DFT results

KLaTi2O6(100) (I-42m, no. 121), 5.5 Å slab by LDA => calculated direct gap Eg,dir 2.981 eV
ScRuB (P31m, no. 157), neutral Ru-site vacancy (V_{Ru}), 27-atom cell, μi = μi(pure element) by PBEsol => defect formation energy 2.0 eV
NbMoSSe3 (P3m1, no. 156), P on the S site (P_{S}) (next to 3 Nb), substitution level 1/6 by PBE+D3(BJ) => density of states within about 0.4 eV of the Fermi energy 0.383 states/eV per atom
LiFeAs (P4/nmm), (100) surface, 5.6 Å film by r2SCAN+rVV10 (remark: doubtful: it includes the strain energy of another functional's geometry) => E_surf 1.7 J/m2
SnGeSeTe (P21/m, no. 11) by rev-vdW-DF2 => hole conductivity effective mass (directional harmonic mean) 0.346 m_e
Ge2SiC(11-20) (P3m1, no. 156), 8.7 Å slab by PBEsol => average distance from each atom to its closest neighbor 2.096 angstrom, film thickness (nucleus to nucleus) 8.845 angstrom, minimum nearest-neighbour distance 1.751 angstrom
PbSe, (110) film, about 13 Å thick, with Cd for the outermost Pb by LDA => ionization potential (IP) 5.3 eV
PtNiGeSi (Pmn21), (100) surface, 3.5 Å film by PBE (remark: doubtful: it includes the strain energy of another functional's geometry) => E_surf 1.1 J/m2
lithium metaborate(110) (I-42d, no. 122), 7.4 Å slab by PBE => ionization potential (IP) 6.5 eV
SbVSe4 (P2/m, no. 10), isolated sheet, thickness 1 layer by PBE+D3(BJ) => average distance from each atom to its closest neighbor 2.545 angstrom, z_max − z_min of the atomic positions 3.134 angstrom, a 3.540 angstrom, cell length b 6.656 angstrom
Ga3PAsSb (Imm2), neutral As vacancy, 30-atom cell, from the pure elements by PBEsol => defect formation energy 3.1 eV
zirconium(IV) silicate(110) (I41/amd, no. 141), 4.7 Å slab by PBE => ionization potential (IP) 7.8 eV
Ca2Au2Pb(100) (P4/mbm, no. 127), 11.9 Å slab by r2SCAN (remark: doubtful: it includes the strain energy of another functional's geometry) => E_surf 0.8 J/m2
PtSn4 (Ccce), (001) surface, 9.8 Å film by LDA (remark: doubtful: it includes the strain energy of another functional's geometry) => E_surf 0.9 J/m2
ScAgGe (P31m, no. 157) by rev-vdW-DF2 => density of states within about 0.4 eV of the Fermi energy 0.260 states/eV per atom
zinc tin trioxide (C2/m, no. 12) by HSE06@PBE => calculated bandgap 2.3 eV [measured: ZnSnO3 (phase not stated): band gap 3.5 eV (1e+20 carriers per cm³)]